DFT results

According to r²SCAN+rVV10, KNpSnBr₆ in P-31c, no. 163 has a sizes of spin moments (with spin-orbit coupling, Np) of 3.63 μB and a net spin moment (with spin-orbit coupling) of 3.88 μB per formula unit.